DFT results

SrSnSe₂ (P2₁/m); r²SCAN+rVV10; hole mass (along b): 0.15 m_e; hole mass (along a): 0.16 m_e; hole mass (along c): 3.7 m_e
RbMg₂Cd₂Sb₃ (P4̄m2); r²SCAN+rVV10 shifted to the HSE06 gap; calculated onset above band gap: 0.56 eV; onset of direct absorption at 10 per μm: 2.13 eV; direct absorption at 589 nm: 8.6 per μm; efficiency of an ideal solar cell 0.5 μm thick by direct absorption: 19.5 %